Calculated properties

## thermal ALD of Ir on Ir(111) from Ir(MeCp)(cod), then N2O, doses: 10 Pa for 2 s then 100 Pa for 10 s, with 5 s purges, cod: 1,5-cyclooctadiene
a mean-field microkinetic model on optB88-vdW//rev-vdW-DF2 (worse than guessing on published processes) results
remark: this model missed its lab check; the model has no sink for the precursor's carbon, so any that stays limits growth; no growth of Ir, with solid C favoured; that may be false, as this functional puts deposition too far uphill
net Ir deposition per ALD cycle at 100 °C: 0.00 atoms/nm²
net Ir deposition per ALD cycle at 200 °C: 0.00 atoms/nm²